We ran r2SCAN meta-GGA on Ni3Cu3Zn2B (P-62m, No. 189) and found that its electric field gradient (EFG) V_zz at nickel nuclei is -2.45 ×10²¹ V/m², its η_Q(Ni) is 0.42, its abs(C_Q) for Ni is 9.61 MHz, its highest nuclear quadrupole resonance frequency of nickel is 4.95 MHz, its electric field gradient (EFG) V_zz at copper nuclei is 1.70 ×10²¹ V/m² and its η_Q(Cu) is 0.02.